Computed values

Q: What does r2SCAN meta-GGA give for Ti₇Mg₁₄O₁₂N₉ (space group P3m1)?
A: The net magnetization is 0.00 μ_B/atom.

Q: What does r2SCAN+U give for ZnCu₂O₃ (space group I4̄m2)?
A: The net magnetization is 0.00 μ_B/atom.